Formula  Space group  Case  Theory  Result
Dy2Ga7Ge5  P1  -  r2SCAN  volume 22.4 Å³/atom
Ir2SbS3  P21, No. 4  -  r²SCAN+rVV10  formation energy from the elements -0.47 eV atom⁻¹
CaBrCl  P21/c, No. 14  -  PBE  formation energy from the elements -2.26 eV atom⁻¹
BiAgP2Se6  R3, No. 146  -  vdW-DF-cx  ρ_calc 5.69 g/cm3
UTlO3  Pm-3m, No. 221  -  HSE06  highest magnetic moment on any atom 0.90 μ_B; net magnetization 0.00 T; energy change from FM to the most stable non-FM ordering -7 meV per magnetic atom
quadruple perovskite Sn4Cu3SrO12  -  -  r2SCAN  highest magnetic moment on any atom 0.68 μ_B; net magnetization 0.15 T; energy change from FM to the most stable non-FM ordering 1 meV per magnetic atom
Mn2C  Pnnm  -  r2SCAN  magnetic moment per atom 1.77 μB/atom
ScMoC2  P-6m2  -  r2SCAN  magnetic moment per atom 0.00 μB/atom
Ce3Y4O12  P-1  no spin  r2SCAN  volume 14.4 Å³/atom
Sr2Co2O5  Amm2  -  HSE06  magnetic moment per atom 0.11 μB/atom
AlLuCs2O4  P21, No. 4  -  r2SCAN  ε_∞ (r2SCAN) 3.10
CH5PO  P21/m, No. 11  -  r²SCAN+D4  magnetic moment per atom 0.00 μB/atom
PbPdLi2  Fm-3m, No. 225  -  r2SCAN  ρ_calc 8.43 g/cm3; cohesion energy 2.90 eV atom⁻¹; electronic density of states at the Fermi level N(E_F) 0.305 per eV per atom
MnCuCs2Cl6  I4/mmm, No. 139  -  PBE  magnetic moment per atom 0.40 μB/atom
SnAgTlTe4  I-4, No. 82  -  r²SCAN+rVV10  formation energy from the elements -0.15 eV atom⁻¹
ZrBeLaN3  Cmcm, No. 63  -  PBE  calculated minimum direct band gap 0.38 eV
Mn2BaN2  I4/mmm, No. 139  transition: Néel  r²SCAN fit to orders  Néel temperature in the mean-field approximation from a fit to the energies of magnetic configurations 3213 K; Weiss temperature θ from a fit to spin-configuration energies -3991 K; magnon bandwidth W from a fit to the energies of magnetic configurations 552 meV; magnon speed from a fit to the energies of magnetic configurations 124.3 km s⁻¹
SnP  P63/mmc, No. 194  compare: mixture  PBEsol  PBEsol equilibrium volume 26.22 Å³/atom; E_form at the PBEsol level 0.072 eV atom⁻¹
Fe7O12  P-1, No. 2  -  r²SCAN+U  highest magnetic moment on any atom 3.88 μ_B; net magnetization 0.23 T; energy change from FM to the most stable non-FM ordering -132.6 meV per magnetic atom
MnFeBO6C  P2/c, No. 13  -  r2SCAN  magnetic moment per atom 0.00 μB/atom
Os5CeB3  Pm, No. 6  -  r2SCAN  magnetic moment per atom 0.00 μB/atom
half-Heusler MgNaP  F-43m, No. 216  -  DD-r²SCANH  calculated E_gap 2.87 eV
Ni2HgBi2Sb  P63/mmc  no spin  r2SCAN  formation energy from the elements -0.05 eV atom⁻¹
TaNb2Sn  Ama2  -  PBE  formation energy from the elements -0.13 eV atom⁻¹